First-principles data

At the r²SCAN+rVV10 level, HgCdAsBr (Pmc2₁) shows a density of 6.36 g/cm³, an energy above competing phases of 37 meV/atom and a cohesive energy of 2.06 eV/atom. At the r²SCAN level, Mg₃Pt₃Ge₄ (Im-3m) shows a density of 8.82 g/cm³, an energy above competing phases of 55 meV/atom, a cohesive energy of 4.30 eV/atom and a states at Fermi level of 0.21 per eV per atom. At the r²SCAN+rVV10 level, SnF₃ (C2/c) shows a density of 4.97 g/cm³, an energy above competing phases of -12 meV/atom and a cohesive energy of 4.14 eV/atom. At the r²SCAN+rVV10 level, GaAl4Sb5 (Imm2) shows a density of 4.50 g/cm³, an energy above competing phases of 1 meV/atom and a cohesive energy of 3.43 eV/atom. According to r²SCAN+rVV10, Ba₂Nd₇P₆ (R-3m) has a density of 5.25 g/cm³, an energy above competing phases of 26 meV/atom and a states at Fermi level of 0.42 per eV per atom. According to r²SCAN+U, Li₂CrO₃ (C2/m) has a density of 3.77 g/cm³ and an energy above competing phases of 19 meV/atom. At the r²SCAN+U+rVV10 level, Ni₆CrO₈ (Cmmm) shows a density of 6.21 g/cm³ and an energy above competing phases of 40 meV/atom. According to r²SCAN, Pt₅SbSe₃ (Pc) has a density of 12.66 g/cm³, an energy above competing phases of 38 meV/atom, a cohesive energy of 4.63 eV/atom and a states at Fermi level of 0.41 per eV per atom. At the r²SCAN+U level, RhVO₄ (P2/c) (spin polarization neglected) shows a density of 6.10 g/cm³ and a states at Fermi level of 0.06 per eV per atom. At the r²SCAN+rVV10 level, AlGeSi₃Te (R-3m) shows a density of 3.63 g/cm³, an energy above competing phases of 15 meV/atom and a cohesive energy of 4.28 eV/atom. At the r²SCAN+rVV10 level, PtSbAs (P2₁3) shows a density of 10.72 g/cm³, an energy above competing phases of 18 meV/atom and a cohesive energy of 4.54 eV/atom. At the r²SCAN level, Sc₃CdC (Pm-3m) shows a density of 4.55 g/cm³, an energy above competing phases of -73 meV/atom and a states at Fermi level of 0.63 per eV per atom. At the r²SCAN level, ScZr₄B₆C₂ (R-3m) shows a density of 5.73 g/cm³, an energy above competing phases of 38 meV/atom, a cohesive energy of 7.07 eV/atom and a states at Fermi level of 0.15 per eV per atom. At the r²SCAN level, purple plague (AuAl2) (Fm-3m) shows a density of 7.68 g/cm³, an energy above competing phases of -183 meV/atom, a cohesive energy of 4.02 eV/atom and a states at Fermi level of 0.29 per eV per atom. Measurements on it find a density of 7.5 g/cm³ (C1). According to r²SCAN+U, TiV2O6 (P42/m) has a density of 4.48 g/cm³ and an energy above competing phases of 14 meV/atom. According to r²SCAN, YNbN2 (I41/amd) has a density of 7.05 g/cm³, an energy above competing phases of 184 meV/atom, a cohesive energy of 6.50 eV/atom and a states at Fermi level of 0.34 per eV per atom.